Computed values

Crystal	Symmetry	Method	Bader volume averaged over C sites [Å³]	Bader volume averaged over H sites [Å³]	Bader volume averaged over O sites [Å³]	Bader volume averaged over N sites [Å³]
C8H9NO	P-1	r2SCAN+rVV10	10.0	6.0	17.6	13.5